Calculated properties

crystal	space group	theory	result
triclinic La5Mo4O16	P1, No. 1	r2SCAN+U and PBEsol+U	ω_LO,max 755 1/cm
rhombohedral NiO6PbSr3	R-3c, No. 167	r2SCAN+U	phonon free energy at 50 K 50 meV per atom; phonon free energy at 100 K 48 meV per atom; phonon free energy at 200 K 36 meV per atom; phonon free energy at 298 K 15 meV per atom; phonon free energy at 600 K -89 meV per atom; phonon free energy at 1000 K -283 meV per atom